Computed values

Calculations on tetragonal CoPd₆Au (P4/mmm) with r2SCAN meta-GGA yield a magnetisation of 0.39 T and a spin polarisation at Fermi level of -53 %.